First-principles data

When K impurity in RuAl [#221] (element-rich limits at μ_i = μ_i(pure element) or where a vacancy formation energy reaches zero, other compounds neglected) is calculated with PBEsol on r2SCAN geometries (remark: the same calculation in r2SCAN missed its lab check; may not be converged with the cell's size; this route is in doubt), the Ru-rich equilibrium activation enthalpy of diffusion via V_Ru, with its most stable site as the zero of energy is 3.68 eV and the Q (V_Ru mechanism, equilibrium, Al-rich, from the most stable site) is 2.42 eV.